Simulation summary

Bi2Sb2SeS3Te2 [Pm], sheet, 2L / HSE06@PBE (remark: doubtful) / electron affinity 4.47 eV
Fe2TaVO8 [Amm2] / SCAN / maximum spin magnetic moment on a single atom 4.148 μB
ferroelectric LiNbO3 [R3c], neutral Li vacancy, 40-atom cell / DFT-PBE / average outward movement of the atoms coordinating the defect site 0.115 angstrom / maximum change in position of a host atom 0.151 angstrom
CdMg3Se2Te2 [Cmm2] / DFT-PBE / electron effective mass 0.16 m₀
ordered Hf0.5Zr0.5N [P3m1] / DFT-PBE / unit cell dimension a 3.226 angstrom / c-axis lattice parameter 15.86 angstrom
In3AlGa2N6 [P31m], Ga_{In}^0 center, 36-atom cell, chemical potentials of the pure elements / DFT-PBE (remark: doubtful: it includes the strain energy of another functional's geometry) / E_f -1.97 eV
CdGeBi2 [P-4m2] / DFT (LDA) / bulk modulus K 48 GPa
LaPd2Sb2 [P4/nmm] / optB86b-vdW / electronic density of states near the Fermi level (within about 0.4 eV) 0.408 states/eV per atom
NaNO2 [Imm2], neutral N vacancy, 32-atom cell / HSE06@PBE / calculated largest energy gap near the Fermi level 2.812 eV / calculated HOMO-LUMO energy gap ΔE_HL 2.812 eV / total magnetic moment per cell 1 μB / maximum spin magnetic moment on a single atom 0.313 μB [measured: undoped NaNO2 (Imm2): optical gap 3.14 eV (293 K)]
InS [P63/mmc], sheet, 3L / r2SCAN+rVV10 / harmonic average of the effective mass of holes over crystal directions 7.689 m₀
ordered Sn0.125Si0.375Ge0.5 [Fmm2] / AM05 / V/N 23.2 Å3/atom
CdHgSTe [P3m1], (11-20) face, film thickness 4.4 Å / DFT-PBEsol / average nearest-neighbor distance ⟨d_NN⟩ 2.525 angstrom / separation of the film's two opposite outermost atomic planes 3.095 angstrom / shortest interatomic distance d_min 2.440 angstrom
ordered Ta0.5Nb0.5N [P-6m2], (11-20) face, film thickness 8.8 Å / DFT-PBE (remark: doubtful: it includes the strain energy of another functional's geometry) / E_surf 3.18 J/m2
CaZn2Sb2 [P-3m1], (11-20) face, film thickness 4.4 Å / DFT-PBE / ionization potential (IP) 4.57 eV
LaIn3 [Pm-3m], Sb_{In} center, doped with 4.17% antimony / DFT-PBE / electronic density of states near the Fermi level (within about 0.4 eV) 0.455 states/eV per atom
AuInGa [F-43m], Ga_{In}^0 center, 24-atom cell, chemical potentials of the pure elements / PET-MAD-S 1.6 (machine-learned potential) / E_f 0.05 eV
Na3Sc3Ag6As4P2 [P321] / PET-MAD-S 1.6 (machine-learned potential) / bulk modulus K 62 GPa
CuRu3 [Pm-3m] / PET-OMat-S (machine-learned potential) / heat of formation 0.36 eV atom⁻¹
ordered CsI0.5Br0.5 [I4/mmm], V_{Br}^0 center, (001)-oriented, in-plane biaxial strain of -0.8%, supercell size 32 atoms / DFT-PBEsol / total magnetic moment per cell 1 μB / maximum spin magnetic moment on a single atom 0.005 μB
Co2NiRuSi8 [I4/mmm] / GFN1-xTB (tight binding) / isotropic shear modulus μ (Hill approximation) 23.72 GPa / polycrystalline Young's modulus (Hill) 67.20 GPa / maximum zone-centre vibrational frequency of the computational cell 404.5 cm-1
α-CsCl, (110) face, film thickness 8.4 Å / DFT (LDA) / electron affinity 1.21 eV
WC, (11-20) film, about 9 Å thick, with P for the outermost C / DFT-PBE / electronic density of states near the Fermi level (within about 0.2 eV) 0.535 states/eV per atom
monoclinic LaTaO4, (001) face, film thickness 7.6 Å / SevenNet-0 (machine-learned potential) / E_surf 0.77 J/m2
TaAs [I41md], (100) face, film thickness 3.4 Å / DFT (LDA) (remark: doubtful: the gap is so narrow that the bands may be crossed or inverted) / calculated min. direct gap 0.119 eV